Calculated properties

With TM, we obtain for CoNi (Pmma) (at 9 GPa) a magnetization M of 1.21 μB/atom. Experiment gives Co0.5Ni0.5 (alloy, Fm-3m) at ambient pressure a saturation moment per atom of 1.14 μB.
With MS2, we obtain for NiPtFeMn (Pmmm) a magnetization M of 0.00 μB/atom.
With HSE06, we obtain for VTa₂O₆ (P4₂/mnm) (+3% biaxial strain in the (001) plane) (remark: not the ground state) a magnetization M of 0.33 μB/atom.
With WC, we obtain for Pt₆FeCr (P4/mmm) a magnetization M of 0.90 μB/atom.
With LDA, we obtain for Au₃AgNi₂Cr₂ (Fmmm) (on the lattice of Cr2Pd2AgAu3) a magnetization M of 1.04 μB/atom.
Calculations on IrNiCo (P3m1) with r²SCAN-L yield a magnetization M of 0.96 μB/atom.
Calculations on CrPbF₆ (R-3m) (on the lattice of PbRhF6) with PBEsol yield a magnetization M of 0.25 μB/atom.
With mBEEF, we obtain for NpP (Pm-3m) a magnetization M of 1.99 μB/atom.
With HSE12, we obtain for MnLaSiN (P4/nmm) (spins ferromagnetic) a magnetization M of 0.78 μB/atom.
With PBEsol+SOC, we obtain for Sb4MnSe8 (R-3m) (+2.4% biaxial strain in the (0001) plane) a magnetization M of 0.29 μB/atom.
With PBEsol, we obtain for MnK₂Br₄ (I4/mmm) (remark: not the ground state) a magnetization M of 0.71 μB/atom.
With GAM, we obtain for FeTlCl₆ (R-3) (spins parallel) a magnetization M of 0.62 μB/atom.